Simulation summary

* MoVS2Se2 in P-6m2, hexagonal: DFT-PBE density of states within about 0.2 eV of the Fermi level 0.184 states/eV per atom, spin polarisation near the Fermi level -9.73 %, largest spin moment on one atom 1.145 μB